First-principles data

Sr3NF3 in Pm-3m was studied in DFT (PBEsol) (remark: without LO-TO splitting), where its ω_max(Γ) equals 280 cm-1.
Y3RuAl3Sn2 in P-62m was studied in DFT (PBEsol) (remark: without LO-TO splitting), where its ω_max(Γ) equals 349 cm-1.
Nb2ScYGe2 in P4mm was studied in DFT (PBEsol) (remark: without LO-TO splitting), where its ω_max(Γ) equals 260 cm-1.
Within SevenNet-0 (machine-learned potential), ScRb3Br6 in R-3 (remark: without LO-TO splitting) is found to have an ω_max(Γ) of 204 cm-1.